Task: estimate the r²SCAN result for Zn₄HgSeTe₄ in Cm.
Answer: computed band gap 0.39 eV

Task: estimate the PBEsol result for ZnPd₂Ca₂ in C2/m.
Answer: volume 20.7 Å³ per atom

Q: What does r²SCAN give for a neutral iron-on-rhodium antisite defect (Fe_Rh) (site 2 of 5) in Rh₁₄FeCr in P4/mmm (relative to the pure elements, supercell of 32 atoms)?
A: The formation energy is -0.41 eV.

Q: What does PET-MAD-S 1.6 (machine-learned potential) give for the Al₂Ga₃InN₆ (101̄0) surface in P31m (14.5 Å thick)?
A: The surface energy is 2.11 J/m².

Task: estimate the r²SCAN result for molybdenum on the vanadium site (Mo_V) in WV₂B₆ in P6/mmm (1/6 substitution).
Answer: lattice constant a 5.241 Å, lattice constant c 3.117 Å, mean distance from the doped site to its 12 nearest neighbours 2.365 Å and change in volume per atom 1.319 %

Task: estimate the r²SCAN result for the ordered CdS₀.₈Te₀.₂ (100) surface in I4̄m2 (8.5 Å thick).
Answer: electron affinity 4.11 eV

Q: What does r²SCAN give for the RuCs₂Cl₆ (110) surface in Fm3̄m (3.6 Å thick)?
A: The net magnetic moment is 0.22 μB per atom.

Q: What does r²SCAN give for silver on the platinum site (Ag_Pt) (site 2 of 3) in Pt₃Sr in C2/m (1/27 substitution)?
A: The density of states within about 0.4 eV of the Fermi level is 0.529 states/eV per atom.

Q: What does WC give for ordered Ta₀.₅Nb₀.₅N in P3m1?
A: The density of states within about 0.4 eV of the Fermi level is 0.205 states/eV per atom.

Task: estimate the WC result for Cd2Hg2SiGeSe8 in C2.
Answer: mean electron effective mass 0.08 electron masses

Q: What does PET-OMat-S+D3(BJ) (machine-learned potential) give for a 2D form of SnCu₂Cl₆ in R3̄ (number of layers: 1)?
A: The cleavage energy is 0.28 J/m².

Task: estimate the LDA result for tungsten on the niobium site (W_Nb) in NbTa₂Si₂ in P4/mbm (1/6 substitution) (remark: doubtful: it includes the strain energy of another functional's geometry).
Answer: substitution energy 0.80 eV

Task: estimate the MACE-MPA-0 (machine-learned potential) result for Al₂Ba₃O₆ in I4/mmm.
Answer: volume 15.3 Å³ per atom

Q: What does HSE06 give for bismuth on the lead site (Bi_Pb) (next to 4 S and 2 Se) in SnPbSSe in P2/m (1/8 substitution)?
A: The computed gap between filled and empty levels is 0.000 eV.

Task: estimate the vdW-DF-cx result for neutral interstitial lithium (Liᵢ) in VCsS₂O₈ in P3̄ (relative to the pure elements, supercell of 36 atoms) (remark: doubtful: it includes the strain energy of another functional's geometry).
Answer: formation energy -1.98 eV

Q: What does PBEsol+DMFT give for cadmium on the gallium site (Cd_Ga) in GaNi₄Zr in F4̄3m (1/4 substitution)?
A: The largest lasting moment of a d shell in the paramagnet is 0.085 μB and the largest instantaneous moment of a d shell is 1.022 μB.

Task: estimate the OFR2 result for platinum on the gold site (Pt_Au) (5-fold site) in Sn₄Au₃Sr₂Ge in C222 (1/9 substitution) (remark: doubtful: it includes the strain energy of another functional's geometry).
Answer: substitution energy -0.81 eV

Task: estimate the PET-OMAD-S (machine-learned potential) result for AuAg₇Ge₂Sb in Cm.
Answer: bulk modulus 97 GPa

Q: What does HISS give for oxygen on the fluorine site (O_F) in a sheet of TiF (1/18 substitution)?
A: The density of states within about 0.4 eV of the Fermi level is 0.075 states/eV per atom.

In experiments on ZnTe (F-43m), the surface energy is 0.56 J/m² ((110) face, fracture energy, fracture experiments).
Task: estimate the PBEsol+U result for the ZnTe (100) surface in Pmmn (8.6 Å thick) (remark: doubtful: it includes the strain energy of another functional's geometry).
Answer: surface energy 0.30 J/m²

Task: estimate the PBEsol+U result for BaSrUCoO6 in F-43m.
Answer: largest spin moment on one atom 2.395 μB

Q: What does HSE06 give for the Ti₂Zr₂HfN₅ (110) surface in I4mm (4.4 Å thick)?
A: The density of states within about 0.2 eV of the Fermi level is 0.413 states/eV per atom.

Task: estimate the PBEsol result for a neutral palladium-on-indium antisite defect (Pd_In) (next to 3 Au and 6 Pd) in In₂AuNiPd in P3m1 (calculated in a cell of 30 atoms).
Answer: density of states within about 0.4 eV of the Fermi level 0.501 states/eV per atom

Task: estimate the r2SCAN+SOC result for RbTlLiMnH6 in P3m1.
Answer: largest spin moment on one atom 2.108 μB and largest orbital moment on one atom, in size 0.018 μB